Simulation summary

According to GGA-PBEsol, the In₂SbBi (010) surface in #11 (thickness t = 9.7 Å) has a workfunction of 4.09 eV.